Simulation summary

With r2SCAN meta-GGA, we obtain for BaAl2SiS6 [P1] a Pugh's ratio B/G of 1.82, a longitudinal speed of sound of 4.66 km/s, a shear-wave speed cs of 2.62 km/s, a mean sound speed of 2.92 km/s, a θD of 305 K and a κ_min of 0.68 W/mK.

With r2SCAN meta-GGA, we obtain for FeNbSc [Amm2] a magnetization M of 0.37 μ_B/atom.